Calculated properties

* trigonal CoRuAl [P3m1, #156]: PBEsol wavenumber of the lowest-lying optical phonon at the Brillouin zone centre (negative if imaginary) 75.54 cm-1